Simulation summary

CO adsorbed on a free monolayer of MoS2 (coverage 0.72 per nm², intact) was studied in r2SCAN+rVV10, where its shortest nonbonded distance from adsorbate C to surface S equals 3.52 Å and its largest change in C-O bond length on adsorption equals 0.000 Å.